Computed values

Formula; Case; Theory; Remark; Result
[CoI(H₂O)₅]⁺ + I⁻ ⇌ [CoI₂(H₂O)₄] + H₂O in water; -; r²SCAN-D4/SMD//B3LYP-D4 with 12 explicit outer waters; "the same calculation in ωB97M-V/SMD missed its lab check; the method's mean absolute error on like measurements is 2.9 log units"; log10 of the complex formation constant at 25 °C -3.0
aqueous complexation reaction [Ce(H₂O)₈]³⁺ + C₆H₁₂NO₄⁻ = [Ce(C₆H₁₂NO₄)(H₂O)₄]²⁺ + 4 H₂O; ligand, in any protonation state: bicinate; r²SCAN-D4/SMD//B3LYP-D4 with 12 explicit outer waters; "the same calculation in ωB97M-V/SMD missed its lab check; the method's mean absolute error on like measurements is 2.9 log units; Ce's f orbital was held fixed, which can move it by several kJ/mol"; log10 of the complex formation constant at 25 °C 8.6
aqueous complexation reaction [Rh(H₂O)₆]³⁺ + C₆H₄N₃⁻ = [Rh(C₆H₅N₃)(OH)(H₂O)₄]²⁺ + H₂O; ligand, in any protonation state: benzotriazole; ωB97M-V/SMD//B3LYP-D4 with 12 explicit outer waters; "this method missed its lab check; the method's mean absolute error on like measurements is 2.5 log units"; "log10 of the complex formation constant at 25 °C 13.4; standard Gibbs free energy of reaction at 25 °C -76.3 kJ/mol"
ligand exchange reaction [Sn(H₂O)₅]²⁺ + C₂H₈N₂ → [Sn(C₂H₉N₂)(OH)(H₂O)₃]²⁺ + H₂O in water; ligand, in any protonation state: ethylenediamine; ωB97M-V/C-PCM//B3LYP-D4 with no outer waters; the same calculation in ωB97M-V/SMD missed its lab check; log10 of the complex formation constant at 25 °C 16.2
the aqueous equilibrium [Sn(C2H4O2)(OH)(H2O)2]⁺ + C2H3O2⁻ ⇌ [Sn(C2H3O2)2(H2O)2] + H2O; ligand, in any protonation state: acetate; DLPNO-CCSD(T)/CBS//B3LYP-D4 plus ωB97M-V/SMD solvation with no outer waters; "the same calculation in ωB97M-V/SMD missed its lab check; the method's mean absolute error on like measurements is 9.5 log units"; log10 of the complex formation constant at 25 °C 10.0
reaction [Hg(H₂O)₆]²⁺ + C₅H₇O₂⁻ ⇌ [Hg(C₅H₇O₂)(H₂O)₃]⁺ + 3 H₂O in aqueous solution; ligand, in any protonation state: acetylacetonate; ωB97M-V/SMD//B3LYP-D4 with 12 explicit outer waters; "this method missed its lab check; the method's mean absolute error on like measurements is 2.5 log units"; "log10 of the complex formation constant at 25 °C 12.6; standard Gibbs free energy of reaction at 25 °C -71.7 kJ/mol"
complexation equilibrium [Co(H₂O)₆]²⁺ + C₄H₅NO₄²⁻ ⇌ [Co(C₄H₅NO₄)(H₂O)₃] + 3 H₂O in water; ligand, in any protonation state: L-aspartate; PBE0-D3(BJ)/SMD//B3LYP-D4 with no outer waters; "the same calculation in ωB97M-V/SMD missed its lab check; the method's mean absolute error on like measurements is 10.0 log units"; log10 of the complex formation constant at 25 °C 21.0
aqueous equilibrium [In(H3SiO4)(H2O)5]²⁺ + H3SiO4⁻ ⇌ [In(H3SiO4)2(H2O)5]⁺; ligand, in any protonation state: silicate; r²SCAN-D4/SMD//B3LYP-D4 with no outer waters; "the same calculation in ωB97M-V/SMD missed its lab check; the method's mean absolute error on like measurements is 10.1 log units"; log10 of the complex formation constant at 25 °C 11.6
conversion of [Cu(C₂H₃O₂)₂(H₂O)₃] to [Cu(C₂H₃O₂)₃(H₂O)₂]⁻ in water by uptake of one C₂H₃O₂⁻ anion and loss of H₂O; ligand, in any protonation state: acetate; r²SCAN-D4/SMD//B3LYP-D4 with no outer waters; "the same calculation in ωB97M-V/SMD missed its lab check; the method's mean absolute error on like measurements is 10.1 log units"; log10 of the complex formation constant at 25 °C 4.8
ligand substitution in water ([Cr(C₃H₂O₄)(H₂O)₄]⁺ + C₃H₂O₄²⁻ ⇄ [Cr(C₃H₂O₄)₂(H₂O)₂]⁻ + 2 H₂O); ligand, in any protonation state: malonate; ωB97M-V/SMD//B3LYP-D4 with 12 explicit outer waters; "this method missed its lab check; the method's mean absolute error on like measurements is 2.5 log units"; "log10 of the complex formation constant at 25 °C 6.2; standard Gibbs free energy of reaction at 25 °C -35.2 kJ/mol"
reaction [Mn(C₂H₃O₂)(H₂O)₄]⁺ + C₂H₃O₂⁻ ⇌ [Mn(C₂H₃O₂)₂(H₂O)₃] + H₂O in water; ligand, in any protonation state: acetate; LC-ωPBE-D3(BJ)/SMD//B3LYP-D4 with no outer waters; "the same calculation in ωB97M-V/SMD missed its lab check; the method's mean absolute error on like measurements is 10.4 log units"; log10 of the complex formation constant at 25 °C 5.6
[GeF(H₂O)₂]⁺ + F⁻ ⇌ [GeF₂(H₂O)] + H₂O in water; -; ωB97M-V/C-PCM//B3LYP-D4 with no outer waters; the same calculation in ωB97M-V/SMD missed its lab check; log10 of the complex formation constant at 25 °C 27.8
the aqueous equilibrium [Pb(C2H3N3)(H2O)5]²⁺ + C2H3N3 ⇌ [Pb(C2H3N3)2(H2O)3]²⁺ + 2 H2O; ligand, in any protonation state: 1,2,4-triazole; r²SCAN-D4/SMD//B3LYP-D4 with 12 explicit outer waters; "the same calculation in ωB97M-V/SMD missed its lab check; the method's mean absolute error on like measurements is 2.9 log units"; log10 of the complex formation constant at 25 °C -0.3
formation of [Hg(C₂H₃N₃)₂(H₂O)₃]²⁺ from [Hg(C₂H₃N₃)(H₂O)₅]²⁺ and C₂H₃N₃ with release of 2 H₂O in aqueous solution; ligand, in any protonation state: 1,2,4-triazole; r²SCAN-D4/SMD//B3LYP-D4 with no outer waters; "the same calculation in ωB97M-V/SMD missed its lab check; the method's mean absolute error on like measurements is 10.1 log units; a structure keeps a stray imaginary mode"; log10 of the complex formation constant at 25 °C 5.7
the aqueous equilibrium [Ru(C3H2O4)2(H2O)2]⁻ + C3H2O4²⁻ ⇌ [Ru(C3H2O4)3]³⁻ + 2 H2O; ligand, in any protonation state: malonate; ωB97M-V/SMD//B3LYP-D4 with no outer waters; "this method missed its lab check; the method's mean absolute error on like measurements is 9.3 log units"; "log10 of the complex formation constant at 25 °C 13.1; standard Gibbs free energy of reaction at 25 °C -75.0 kJ/mol"
reaction [Au(NH₂OH)(H₂O)]⁺ + NH₂OH ⇌ [Au(NH₂OH)₂]⁺ + H₂O in aqueous solution; ligand, in any protonation state: hydroxylamine; PBE0-D3(BJ)/SMD//B3LYP-D4 with 12 explicit outer waters; "the same calculation in ωB97M-V/SMD missed its lab check; the method's mean absolute error on like measurements is 3.3 log units"; log10 of the complex formation constant at 25 °C 8.4
reaction [In(C₂H₃O₂)₂(H₂O)₄]⁺ + C₂H₃O₂⁻ ⇌ [In(C₂H₃O₂)₃(H₂O)₃] + H₂O in water; ligand, in any protonation state: acetate; ωB97M-V/C-PCM//B3LYP-D4 with no outer waters; the same calculation in ωB97M-V/SMD missed its lab check; log10 of the complex formation constant at 25 °C 15.2
aqueous-phase ligand exchange [Ge(H₂O)₄]²⁺ + H₂PO₄⁻ → [Ge(H₂PO₄)(H₂O)₃]⁺ + H₂O; ligand, in any protonation state: phosphate; ωB97M-V/C-PCM//B3LYP-D4 with no outer waters; the same calculation in ωB97M-V/SMD missed its lab check; log10 of the complex formation constant at 25 °C 19.8
ligand substitution in water ([Y(C₂O₄)(H₂O)₇]⁺ + C₂O₄²⁻ ⇄ [Y(C₂O₄)₂(H₂O)₄]⁻ + 3 H₂O); ligand, in any protonation state: oxalate; PBE0-D3(BJ)/SMD//B3LYP-D4 with no outer waters; "the same calculation in ωB97M-V/SMD missed its lab check; the method's mean absolute error on like measurements is 10.0 log units"; log10 of the complex formation constant at 25 °C 16.1
formation of [Sn(H₂PO₄)₂(H₂O)] and 3 H₂O from [Sn(H₂PO₄)(H₂O)₄]⁺ and H₂PO₄⁻ in aqueous solution; ligand, in any protonation state: phosphate; r²SCAN-D4/SMD//B3LYP-D4 with no outer waters; "the same calculation in ωB97M-V/SMD missed its lab check; the method's mean absolute error on like measurements is 10.1 log units"; log10 of the complex formation constant at 25 °C 10.5
the aqueous equilibrium [Rh(H2O)6]³⁺ + C5H7O2⁻ ⇌ [Rh(C5H7O2)(H2O)4]²⁺ + 2 H2O; ligand, in any protonation state: acetylacetonate; r²SCAN-D4/SMD//B3LYP-D4 with no outer waters; "the same calculation in ωB97M-V/SMD missed its lab check; the method's mean absolute error on like measurements is 10.1 log units"; log10 of the complex formation constant at 25 °C 32.0
reaction [Ru(H₂PO₄)₂(H₂O)₄]⁺ + H₂PO₄⁻ ⇌ [Ru(H₂PO₄)₃(H₂O)₃] + H₂O in water; ligand, in any protonation state: phosphate; ωB97M-V/C-PCM//B3LYP-D4 with no outer waters; the same calculation in ωB97M-V/SMD missed its lab check; log10 of the complex formation constant at 25 °C 11.7